Calculated properties

* GeHf$_{2}$O$_{6}$ in C222, no. 21, 0.5 GPa: PBEsol (remark: doubtful) reciprocal of the direction-averaged inverse hole effective mass 2.829 m_0
* Cu2PbGeS4 in I-4, -1.2% biaxial strain in the (001) plane: r²SCAN reciprocal of the direction-averaged inverse hole effective mass 0.835 m_0, energy difference ΔE with respect to the unstrained lattice 1.126 meV atom⁻¹, mean in-plane normal stress in the tension-positive convention -0.710 GPa
* MoS$_{4}$W in P-6m2, no. 187, (0001) biaxial strain, ε = +1%: GFN1-xTB (tight binding) (remark: doubtful: it relaxed to a cell whose proportions differ from the given one's by over 8%) reciprocal of the direction-averaged inverse hole effective mass 0.690 m_0, energy difference ΔE with respect to the unstrained lattice 2.254 meV atom⁻¹, mean in-plane normal stress in the tension-positive convention 2.060 GPa
* GeSe$_{4}$Sn, 2D sheet: PBEsol (remark: doubtful: the gap is so narrow that the bands may be inverted) reciprocal of the direction-averaged inverse hole effective mass 0.339 m_0
* matlockite ClFPb, 6 GPa: PBE reciprocal of the direction-averaged inverse hole effective mass 0.801 m_0
* GeSi in R-3m, no. 166, (0001) biaxial strain, ε = -0.75%: LAK reciprocal of the direction-averaged inverse hole effective mass 0.154 m_0
* CsLiS$_{2}$ in P3m1, no. 156: PBE reciprocal of the direction-averaged inverse hole effective mass 2.085 m_0
* BiO$_{6}$Sr$_{2}$Ta in Pmm2, no. 25, 6 GPa: LDA (remark: doubtful) reciprocal of the direction-averaged inverse hole effective mass 1.138 m_0
* SSeW in P-6m2, no. 187: PBE reciprocal of the direction-averaged inverse hole effective mass 0.778 m_0
* Al3As2Sb in Imm2: PBEsol (remark: doubtful) reciprocal of the direction-averaged inverse hole effective mass 0.212 m_0
* Li$_{5}$OSb in F-43m, no. 216: PBEsol reciprocal of the direction-averaged inverse hole effective mass 0.261 m_0
* chalcopyrite MgP$_{2}$Si in I-42d, no. 122, uniaxial strain ε = -0.8% along [001]: PBE reciprocal of the direction-averaged inverse hole effective mass 0.342 m_0, energy difference ΔE with respect to the unstrained lattice 0.173 meV atom⁻¹, uniaxial stress σ (positive in tension) -0.295 GPa
* Rb$_{2}$S$_{3}$ in Cmc2$_{1}$, no. 36, constrained to the K$_{2}$S$_{3}$ lattice: r²SCAN (remark: doubtful) reciprocal of the direction-averaged inverse hole effective mass 2.504 m_0
* Li4SrSe2Cl2 in P4/mmm: r²SCAN reciprocal of the direction-averaged inverse hole effective mass 1.115 m_0
* Ca$_{3}$P$_{2}$ in P-3m1, no. 164, uniaxial strain ε = -2% along [11-20]: LDA reciprocal of the direction-averaged inverse hole effective mass 0.489 m_0, energy difference ΔE with respect to the unstrained lattice 1.328 meV atom⁻¹, uniaxial stress σ (positive in tension) -0.792 GPa
* WMo3Te8 in Pmm2: LDA reciprocal of the direction-averaged inverse hole effective mass 1.500 m_0
* GeHf$_{5}$N$_{8}$ in I-4, no. 82, -2.25% biaxial strain in (001), no Poisson relaxation: PBE reciprocal of the direction-averaged inverse hole effective mass 1.960 m_0, mean in-plane normal stress in the tension-positive convention -4.522 GPa
* AsCdLiO$_{4}$ in I-4, no. 82: PBEsol (remark: doubtful) reciprocal of the direction-averaged inverse hole effective mass 3.941 m_0
* AlN$_{6}$Sc$_{5}$ in R3, no. 146, constrained to the Ga$_{5}$AlN$_{6}$ lattice: LDA (remark: doubtful) reciprocal of the direction-averaged inverse hole effective mass 2.268 m_0
* Al$_{4}$SSe$_{2}$Te in P3m1, no. 156, constrained to the Ga$_{4}$TeSe$_{2}$S lattice: PBE+D3(BJ) reciprocal of the direction-averaged inverse hole effective mass 0.322 m_0
* NbO$_{5}$Ta in Pmc2$_{1}$, no. 26: r²SCAN (remark: doubtful) reciprocal of the direction-averaged inverse hole effective mass 4.400 m_0
* cubic perovskite CaO$_{3}$Zr: PBE (remark: doubtful) reciprocal of the direction-averaged inverse hole effective mass 1.317 m_0
* AuI in P42/ncm: PBE+D3 reciprocal of the direction-averaged inverse hole effective mass 0.560 m_0
* Cd2SnGeO6 in R3, -0.5% biaxial strain in the (0001) plane: PBE+D3+SOC reciprocal of the direction-averaged inverse hole effective mass 1.992 m_0